Simulation summary

We ran PET-OMAD-S (machine-learned potential) on Cd substituting for Ga in Nb2GaC MAX phase in P63/mmc (1 in 8) and found that its substitution energy is 1.14 eV. When As substituting for O (site 2 of 2) in Pb3O4 in P42/mbc (1 in 16) is calculated with mBEEF (remark: doubtful: it includes the strain energy of another functional's geometry), the substitution energy is 4.05 eV. We ran PET-OMat-S (machine-learned potential) on B substituting for Si in Cu2ZnSiS2Se2 in Fmm2 (1 in 4) and found that its substitution energy is 0.83 eV. We ran hybrid DFT (HSE06) on a Cu-on-Ge substitution (CuGe) in Cd2GeAs4 in Pnma, orthorhombic (1 in 4) (remark: doubtful) and found that its substitution energy is 2.02 eV.